First-principles data

r²SCAN+U predicts that ZrVF₆ [Fm-3m, No. 225] has a high-frequency edge of the phonon DOS of 639 cm⁻¹, a highest longitudinal-optic mode frequency at the Brillouin zone centre of 639 cm⁻¹, a phonon band centre of 274 cm⁻¹, a θ_D (from mean phonon frequency) of 525 K, a widest gap in the phonon density of states of 156 cm⁻¹ and an energy of zero-point lattice vibrations of 50.9 meV atom⁻¹.

r2SCAN meta-GGA predicts that BaAg₆Se₄ [I4/mmm, No. 139] (remark: has imaginary modes; may be too low, without LO-TO splitting) has a high-frequency edge of the phonon DOS of 170 cm⁻¹.